Crystal & Space group & System & Functional & Remark & Result \\
\hline
am-Ga$_2$O$_3$ & - & Ga atom (bonded to 5 O; 3.94 Å from the defect) at an O vacancy holding two H (charge +2; as one H on metal and a hydroxyl; the missing O was bonded to 3 Ga; nearest metals Ga at 1.9 Å, Ga at 2.3 Å, Ga at 2.5 Å, Ga at 2.7 Å and Ga at 2.9 Å) & HSE06 on r2SCAN geometries & such values missed their lab check; a learned potential made the glass & quadrupole coupling C_Q of ⁷¹Ga -7.5 MHz \\
amorphous Si2N2O with 1.7 NH2, 3.4 OH and 3.4 NH per nm² & - & etch step (*NH)2(*O)SiF + HF(g) → (*NH)2SiF2 + *OH (HF breaking the Si-O back bond, with a neighbouring group of the surface as the proton's relay), at the Si that starts bonded to F at 1.59, O at 1.64, N at 1.69 and N at 1.71 Å, whose 1.64 Å bond breaks, 1.18 nm² cell & rev-vdW-DF2//r2SCAN+rVV10 & not checked against measurements; one patch of a glass that a learned potential made; one site of one small amorphous model; the surface is metastable, as it has a lower form & adsorption energy before reaction (negative if bound) -0.93 eV; reaction energy (from the separated reactants to the product, at the best site found) -0.74 eV \\
SiH3Br adsorbed on Mo/Si-terminated tetragonal MoSi2(110) & - & - & detailed balance with unit sticking on rev-vdW-DF2 & this method missed its lab check on binding energies & log10 of the desorption rate constant in s⁻¹ (200 °C) -2.2; log10 of the desorption rate constant in s⁻¹ (300 °C) 1.0; log10 of the desorption rate constant in s⁻¹ (400 °C) 3.3 \\
the gas-phase dissociative ionization e⁻ + SbH2(OSiMe3) → SbH2 + OSiMe3⁺ (rearranged) + 2 e⁻ & - & - & PBE0-D3(BJ)//ωB97X-D3(BJ) & not checked against measurements & thermochemical threshold energy at 0 K 9.30 eV \\
INT1 of H$_2$O$_2$ oxidation of the Ga-P bond in the GaP cluster model Ga(OH)$_2$(H$_2$O)-PH$_2$ in water & - & 2 further explicit waters, etchant at 1 mol/L, multistep oxidation; at this point: with the bond whole and a new group other than water on the metal & B3LYP-D4/C-PCM & - & Ga-P distance (bond to the leaving group) 2.327 Å \\
Ti2AlC & P63/mmc & Zn on Al's site & PBEsol on r2SCAN geometries & not checked against measurements & solution energy (against bulk Zn and bulk Al) 0.72 eV \\
Ni(acac)2 adsorbed on Al/Ni-terminated NiAl(110) precovered with 3.0 C2H5 per nm² & - & 1.64 nm² cell, acac: acetylacetonate & optB88-vdW//rev-vdW-DF2 & the same calculation in rev-vdW-DF2 missed its lab check on clean surfaces & adsorption energy (negative if bound) -2.34 eV; change in adsorption energy from the clean surface (positive if weaker) -0.31 eV \\
dissociation of adsorbed HCl into Cl* and H* on Ru(0001) at a Cl precoverage of 6.9 nm⁻² & - & supercell area of 1.02 nm² & rev-vdW-DF2 & this method missed its lab check on clean surfaces' barriers; the saddle is mainly another motion than the bond's breaking & reverse activation barrier from the separately adsorbed products 0.99 eV \\
am-In$_2$O$_3$ & - & O atom (bonded to 4 In; 3.10 Å from the defect) at an O vacancy holding one H (charge +1; as H on metal; the missing O was bonded to 4 In; nearest metals In at 2.0 Å, In at 2.4 Å, In at 2.5 Å, In at 2.6 Å and In at 3.4 Å) & LAK on r2SCAN geometries & such values missed their lab check; a learned potential made the glass & quadrupole coupling C_Q of ¹⁷O -1.61 MHz \\
Al$_2$O$_3$/4H-SiC(0001) stack & - & Al atom (bonded to 2 O at 1.77 to 1.94 Å, 1 C at 1.98 Å and 1 Al at 2.62 Å; 1.5 Å from the defect's centre; 1.2 Å into the amorphous Al2O3 from the interface at the C face (000-1) of 4H-SiC) at an O vacancy (charge 0; 1.8 Å into the amorphous Al2O3 from the interface at the C face (000-1) of 4H-SiC) in a stack & PBEsol ΔSCF on HSE06 geometries & atoms' shifts narrowly missed their lab check; one small model of the interface; the frozen core made Al's shifts 12% off in test molecules & core-level Al 2p binding-energy shift (relative to the same atom without the defect) -0.53 eV; initial-state part of the Al 2p shift (relative to the same atom without the defect) -0.09 eV; final-state (screening) part of the Al 2p shift (relative to the same atom without the defect) -0.44 eV \\
short-circuited Ru(0001)/wurtzite Al$_{0.67}$Sc$_{0.33}$N(0001)/Ru(0001) capacitor & - & 8 cation planes thick, ordered alloy with zigzag chains of the rarer cation, hcp Ru strained to fit the film, abrupt single-domain model, with 2/3 N added for each outermost cation at its top interface, polarized toward the top interface & RPBE on r2SCAN+rVV10 geometries & the same calculation in HSE06 missed its lab check & electron barrier (interface that the polarization points away from) 1.24 eV; electron barrier (interface that the polarization points toward) 1.89 eV; hole barrier (interface that the polarization points away from) 1.75 eV; hole barrier (interface that the polarization points toward) 1.10 eV \\
α-aluminum(III) oxide & No. 167 & nearest-neighbor $\mathrm{Ca_{Al}}$–$\mathrm{C_{Al}}$ pair, charge -1, spin 1/2, about C1 symmetry, nucleus: Al with 6 O at 1.80 to 2.10 Å, 3.16 Å from the atom with the most spin & DD-PBE0 on HSE06 geometries & the isotropic part lacks core polarization & isotropic ²⁷Al hyperfine coupling a 13.8 MHz; axial ²⁷Al hyperfine coupling b (A∥ = a + 2b) 1.63 MHz \\
ScBr3 adsorbed on Al/Sc-terminated Al3Sc(111) precovered with 5.2 C2H5 per nm² & - & 1.16 nm² cell & optB88-vdW//rev-vdW-DF2 & the same calculation in rev-vdW-DF2 missed its lab check on clean surfaces; it binds differently on the clean surface & change in adsorption energy from the clean surface (positive if weaker) 1.78 eV \\
Nb$_3$B$_4$ & No. 71 & - & DFT (PBEsol) & not checked against measurements & ballistic conductance per area (across the (111) plane) 0.743 ×10¹⁵ S/m²; ballistic conductance per area (mean over all planes) 0.731 ×10¹⁵ S/m² \\
rutile TiO2 with 1 Mg for Ti and 1 O vacancy in 8 formula units & - & lowest arrangement found, (101) film clamped to the lattice of RuO2, space group P1 & DFT (PBEsol) & not checked against measurements; for one orientation of the dopants; the film keeps a shear from its dopants' order & strain imposed on the film's plane through the basal lattice constant (positive if tensile) -3.11 %; strain imposed on the film's plane through lattice constant c (positive if tensile) 4.05 % \\
aqueous half-reaction [TeO$_2$(OH)$_4$]²⁻ + 2 H⁺ + 2 e⁻ → [TeO$_3$]²⁻ + 3 H$_2$O & - & - & ωB97M-V/SMD//B3LYP-D4 with no outer waters & this method missed its lab check; the method's mean absolute error on like measurements is 0.49 V & standard reduction potential vs SHE 0.95 V \\